Formula & System & Theory & Remark & E$_{a}$ (relative to the adsorbed state) [eV] \\
\hline
β-Si$_{3}$N$_{4}$(0001) bearing 6.0 NH$_{2}$ groups and 6.0 NH groups per nm² & reaction N-H* + HfI4 → N-HfI3* + HI (first ligand exchange), periodic surface cell, 1.50 nm² & r2SCAN+rVV10 & this method missed its lab check on barriers; a lower path may exist & 0.50 \\